When the initial uptake of tetrakis(dimethylamido)hafnium after the inhibitor 2,2,6,6-tetramethyl-3,5-heptanedione (enol) (100 Pa; a layer with a one-molecule gap in each cell wherever it stays) on bare W(110) versus amorphous Si3N4 with 4.3 NH2 and 4.3 NH per nm² (at 10 Pa precursor) is calculated with transition-state theory on r²SCAN+rVV10 (no better than guessing on published processes) (remark: this method missed its lab check on sticking probabilities; first steps on ideal surfaces, not a film's selectivity; one patch of a glass that a learned potential made; the slab has a lower form; this approach missed its lab check on selectivity; uptake on W(110) may be too high), the decadic logarithm of the uptake rate ratio r(W(110))/r(Si3N4) at 150 °C is 0.8, the decadic logarithm of the uptake rate ratio r(W(110))/r(Si3N4) at 250 °C is 2.3 and the decadic logarithm of the uptake rate ratio r(W(110))/r(Si3N4) at 350 °C is 3.5.